Simulation summary

low-cristobalite SiO2(101) (single-silanol coverage: 4.9 nm⁻²), band of the O-H stretch of hydrogen-bonded OH bonded to Si (one mode per cell) at the reacting site after the step O-SiMe3* + MoO2Cl2 → O-MoO2Cl* + SiMe3Cl (earlier: SiMe3(NMe2) binds at O-H and loses NMe2 as HNMe2), 1.6 nm² cell | rev-vdW-DF2 (remark: not checked against measurements; the product may have lower forms) | infrared intensity (per cell, field normal to the surface) 150 km/mol
clean Si(001)-2×1, band of the bend of SiH bonded to three Si (2 modes per cell) at the reacting site after the step SiH3Cl(g) → SiH2Cl* + H* (at neighbouring atoms of two dimers in one row (bare Si and bare Ge)), 2.4 nm² cell | r²SCAN+rVV10 (remark: not checked against measurements; the product may have lower forms) | infrared intensity (per cell, field normal to the surface) 0.1 km/mol